DFT results

bare Al(111), C atom (bonded to 2 H, C and S) of intact adsorbed EtSH, coverage 0.91 per nm² by r2SCAN ΔSCF on r2SCAN+rVV10 geometries (remark: its lab check passed, but had no case like this) → Fermi-referenced C 1s XPS binding energy calibrated to a single measured peak 285.90 eV